First-principles data

ZrSnO4 in Pmmm by r2SCAN -> Debye sound velocity 4.37 km/s, maximum speed of sound in any direction 8.61 km/s, min. single-crystal sound speed (all directions) 2.50 km/s, Z$_{ac}$ (polycrystalline) 45.3 MRayl, κ$_{min}$ (Cahill, 300 K) 1.26 W/m-K
AgCu3O2 in I4132, temperature: 600, bands: hse06, carriers: holes, doping: 19 by AMSET without the carriers' screening of phonons (r2SCAN's bands fitted to HSE06's, with spin-orbit coupling) -> AMSET-calculated hole mobility μ$_{h}$ at 600 K 11 cm² V⁻¹ s⁻¹, μ$_{h}$ (AMSET, 600 K, second-best axis) 11 cm² V⁻¹ s⁻¹, ratio of POP to total scattering rate for holes in the pristine crystal at T = 600 K 88 %, 1/τ$_{POP}$ (holes, pure crystal, 600 K) 63.8 per ps, μ$_{p}$ from AMSET at 600 K and 10¹⁹ holes/cm³ 8 cm² V⁻¹ s⁻¹, electrical conductivity σ computed with AMSET for 10¹⁹ cm⁻³ hole doping at 600 K 12 S/cm
silver zinc indium sulfide (AgZn$_{2}$InS$_{4}$) in No. 31, wavelength: 405, thickness: 500, diameter: 20, bias: 1.2, gap: HSE06, bands: semilocal by HSE06, with r2SCAN's spin-orbit correction -> calculated photodiode band gap 2.26 eV
GaInPtCa$_{2}$As$_{3}$ in No. 156 by r2SCAN with spin-orbit coupling -> r2SCAN average energy separation of spin-split bands at the Fermi level 21 meV
spinel MgGa2O4 in Fd-3m, carriers: electrons by PBEsol, with HSE06's band energies -> electron mobility μ$_{e}$ along the most favorable axis, from full electron–phonon matrix elements 340 cm² V⁻¹ s⁻¹, electron weighted mobility μ$_{w}$ (mobility × DOS mass^(3/2)) 58 cm² V⁻¹ s⁻¹, momentum relaxation time τ$_{m}$ of electrons 61 fs, magnitude of the Seebeck coefficient at an electron concentration of 10¹⁸ cm⁻³ in that model 290 μV K⁻¹, percentage of n-type resistivity due to acoustic-phonon scattering, rounded to the nearest 5% 0.00 %, HSE06 electron DOS effective mass 0.31 m0
SiAs3 in R-3m, (0001) surface by r2SCAN -> surface formation energy 0.0 J/m²
V3MoN4 in P-6m2 by phonons alone in PBEsol, at 300 K -> electronic mean free path ℓ at T = 300 K 17.6 nm
palladium silicide (Pd$_{3}$Si$_{2}$) in No. 63 by r2SCAN -> magnetization M 0.0 μB/atom
MoReB4 in P-6m2 by r2SCAN -> modulus of rigidity (G) 259 GPa, elastic modulus (E) 614 GPa
Li2YAg2Te4 in P-3m1 by r2SCAN+D4, with independent particles -> extinction coefficient k of the film at 248 nm 2.02, film RI at 248 nm 2.92
ordered Ge$_{0.75}$Si$_{0.25}$(0 0 1) slab in No. 122 by r2SCAN (remark: may be polar) -> surface formation energy 1.2 J/m²
hafnium vanadium oxide (HfV$_{3}$O$_{9}$) in No. 9 by r2SCAN+U -> E$_{f}$ -2.7 eV/atom
BiAs$_{3}$O$_{6}$ in No. 212 by HSE06 -> calculated E$_{gap}$ 4.7 eV
scandium nitride (Sc$_{3}$N$_{2}$) in No. 164 by PBEsol -> phonon-limited resistivity along the most conductive direction at 300 K 11.61 uOhm cm, maximum-to-minimum directional resistivity ratio 6.71, phonon contribution to the electrical resistivity at 77 K (Ziman formula) 0.63 uOhm cm, temperature coefficient of resistivity (TCR) due to electron-phonon scattering at 300 K 0.489 % per K, τ$_{Drude}$(300 K) 26.1 fs, plasma frequency (PBEsol) 3.40 eV
intermetallic Ir$_{2}$HgZnIn$_{4}$ in No. 84, temperature: 600, bands: hse06, carriers: holes, doping: 19 by phonons at Γ and the response to a field (r2SCAN) -> AMSET input static dielectric constant ε$_{0}$ 30.0, effective polar optical phonon energy ħω_po 18 meV
GaBa$_{3}$LiP$_{2}$H$_{2}$S in No. 25 by a learned potential, harmonic, on a structure that the potential relaxed and DFT didn't -> wavenumber of the lowest-lying q = 0 optical phonon computed with an ML potential (negative for an unstable mode) 34 1/cm, MLIP highest zone-center phonon frequency without the non-analytical correction 1004 1/cm, lowest phonon frequency at cell-doubling wavevectors from a machine-learning potential (negative if imaginary) 10 1/cm, wavenumber of the largest imaginary mode from a machine-learned force field (written as negative, 0 if absent) 0 1/cm, upper limit of the phonon spectrum predicted by an ML potential 1098 1/cm, average vibrational frequency calculated with a machine-learned force field 316 1/cm